DFT results

Ce-doped polar orthorhombic HfO2 (Pca2₁) with Ce on 6.25% of cation sites, (001) film, equibiaxial strain -3%, one SQS realization, cell contents Hf30Ce2O64
functional: r2SCAN+rVV10
average Bader charge of Ce: 2.40 e
average Bader charge of Hf: 2.72 e
average Bader charge of O: -1.35 e

Ce-doped m-ZrO2 (P21/c), 12.5 cat% Ce, in-plane lattice fixed to the polar phase's (001) plane at -2% biaxial strain, most stable orientation of this phase, one Zr28Ce4O64 special quasirandom structure
functional: r2SCAN+rVV10
remark: the monoclinic phase is strongly distorted
average Bader charge of Ce: 2.41 e
average Bader charge of Zr: 2.68 e
average Bader charge of O: -1.32 e

Ce-doped polar orthorhombic ZrO2 (Pca2₁) with Ce on 6.25% of cation sites, (111) film, equibiaxial strain +3%, one SQS realization, cell contents Zr30Ce2O64
functional: r2SCAN+rVV10
average Bader charge of Ce: 2.42 e
average Bader charge of Zr: 2.69 e
average Bader charge of O: -1.34 e

Ce-doped polar orthorhombic Hf0.5Zr0.5O2 (Pca2₁) with Ce on 6.25% of cation sites, in-plane lattice fixed to the polar phase's (111) plane at 0% biaxial strain, most stable orientation of this phase, one Hf15Zr15Ce2O64 special quasirandom structure
functional: r2SCAN+rVV10
average Bader charge of Ce: 2.41 e
average Bader charge of Hf: 2.73 e
average Bader charge of Zr: 2.69 e
average Bader charge of O: -1.35 e